Computed values

Task: estimate the HSE06 result for neutral V_Ga (site 4 of 7) in As4 Ga7 N1 P2 (space group P1) (simulation box of 28 atoms).
Answer: calculated energy separation between the highest filled and lowest empty states 0.000 eV

Task: estimate the r2SCAN result for the (0001) surface of Fe3Ni (space group R-3m) (5.7 Å film).
Answer: average nearest-neighbor distance 2.368 Å, film thickness measured between the outermost atomic centers 4.673 Å and minimum nearest-neighbour distance 2.316 Å

Task: estimate the HSE06 result for a (001) slab of In6 Pd4 Sr1 (space group I4̄2m) (slab thickness = 10.0 Å).
Answer: D(E) averaged from about 0.2 eV below to about 0.2 eV above EF 0.531 states/eV per atom

Q: What does HSE06 give for neutral Cu_Al in Al1 Cu1 Rh2 (space group P4/mmm) (32-atom simulation cell, with respect to the elemental phases) (remark: doubtful: it includes the strain energy of another functional's geometry)?
A: The energy of formation is 3.19 eV.

Q: What does r2SCAN give for a (010) slab of In2 Pd1 (space group Fddd) (slab thickness = 9.8 Å)?
A: The average nearest-neighbor distance is 2.709 Å, the film thickness measured between the outermost atomic centers is 9.161 Å and the minimum nearest-neighbour distance is 2.626 Å.

Task: estimate the evGW0@PBEsol result for LaTlSeTe (space group R3m).
Answer: calculated direct band gap 2.572 eV

Task: estimate the MACE-MPA-0 (machine-learned potential) result for Fe substituting for Mn in MnIr2Ga (space group Fm-3m) (1 in 8).
Answer: substitution energy E_sub 0.62 eV

Q: What does rVV10 give for a freestanding sheet of Ag2 Br6 Mo1 (space group R3̄) (layer count 2)?
A: The cleaving energy is 0.33 J/m2.

Q: What does CAM-B3LYP give for Li3AsSSe3 (space group Cm)?
A: The calculated E_gap is 5.48 eV.

Q: What does PBEsol+DMFT give for neutral V_Cr in Cr2 Mg1 Te4 (space group Fd3̄m) (simulation box of 28 atoms)?
A: The largest paramagnetic-state d-shell local moment at long times is 3.441 μB and the largest instantaneous d-shell magnetic moment is 3.636 μB.

Q: What does HSE06 give for a (112̄0) slab of Cs1 H1 Na1 P1 (space group P3m1) (slab thickness = 5.1 Å)?
A: The surface energy per unit area is 0.25 J/m2.

Q: What does LAK give for CuRe2Co3Si3 (space group Amm2) (remark: doubtful: it includes the strain energy of another functional's geometry)?
A: The ReCoSi–CuCoSi mixing energy (P6̄2m endmembers as reference) is 86.22 meV/atom.

Q: What does r2SCAN give for the (001) surface of YZn3 (space group Pnma) (14.9 Å film)?
A: The WF is 3.23 eV.

Q: What does PBEsol give for a neutral W-on-Ta antisite in TaW2Mo4 (space group I4mm) (35-atom cell, from the pure elements)?
A: The energy of formation is 0.42 eV.

Q: What does r²SCAN+D3(BJ) give for Te_S (site 2 of 2) in S2 Ta1 (space group R3̄m) (1 of 16 replaced)?
A: The D(E) averaged from about 0.4 eV below to about 0.4 eV above EF is 0.446 states/eV per atom.

Q: What does MS-PBEl give for Ba2 Bi1 H2 Mg2 Sb1 (space group P2₁/m)?
A: The V/N is 26.8 Å3/atom.

Task: estimate the r2SCAN result for the (100) surface of VCoGe (space group Pnma) (11.9 Å film).
Answer: D(E) averaged from about 0.2 eV below to about 0.2 eV above EF 0.594 states/eV per atom

Task: estimate the r2SCAN result for As2 B5 N2 P1 (space group Cm).
Answer: lattice parameter a 10.01 Å, unit-cell edge length b 3.066 Å and unit cell dimension c 7.480 Å

Task: estimate the PET-MAD-S 1.6 (machine-learned potential) result for La3Y2Sc4Ga6 (space group F222).
Answer: ΔEf -0.55 eV atom⁻¹

Task: estimate the PET-OMat-S (machine-learned potential) result for Hg3 S4 Te2 Zn3 (space group Cm).
Answer: V/N 26.5 Å3/atom

Q: What does PET-MAD-S 1.6 (machine-learned potential) give for KTlAu2Te2 (space group P-3m1) (remark: without LO-TO splitting)?
A: The highest-frequency Γ mode without LO–TO splitting is 122 cm⁻¹.

Q: What does r2SCAN give for Cu_Ag in Ag2 S6 Te1 V3 (space group P6̄2m) (1 of 6 replaced)?
A: The substitution energy E_sub is 0.45 eV.

Q: What does PBEsol give for neutral Hf_Zr in ordered Hf₀.₂₅Zr₀.₅Ti₀.₂₅O₂ (space group C2/m) (36-atom simulation cell, with respect to the elemental phases) (remark: doubtful: two programs disagree under PBEsol)?
A: The energy of formation is -0.20 eV.

Q: What does AM05 give for neutral Cuᵢ in kaliochalcite (KH₃Cu₂S₂O₁₀) (36-atom simulation cell, with respect to the elemental phases) (remark: doubtful: it includes the strain energy of another functional's geometry)?
A: The energy of formation is 1.08 eV.